Simulation summary

Y₃FeTe (yttrium iron telluride) in P2₁/m, no. 11 | r²SCAN (remark: With all its spins parallel, the crystal lies 28 meV per spin above this order in r2SCAN+rVV10, which is far more than in the model. So its spins don't follow the model, and none of these values can be relied on) | Neel temperature: 361 K | mean field temperature: 696 K | Curie Weiss temperature: 588 K | magnon bandwidth: 518 meV | fastest magnon speed: 30 km/s
Na₂CuMnO₄ (sodium copper manganese oxide) in P2/m, no. 10 | r²SCAN | Neel temperature: 71 K | Curie Weiss temperature: -227 K | fastest magnon speed: 13 km/s
KCr5O8 in C2/m | r²SCAN | Neel temperature: 149 K | mean field temperature: 330 K | Curie Weiss temperature: -304 K | magnon bandwidth: 65 meV | fastest magnon speed: 11 km/s | slowest magnon speed: 6.1 km/s
FeCu₂OCl₂ in Cmc2₁, no. 36 | r²SCAN | Neel temperature: 34 K